compound, space group, functional, remark, energy of mixing from MgRuIrSn and InRuIrSn in the F-43m structure [meV/atom]
MgIn2Ru3Ir3Sn3, Imm2, rMS-RPBEl, doubtful: it includes the strain energy of another functional's geometry, -25.96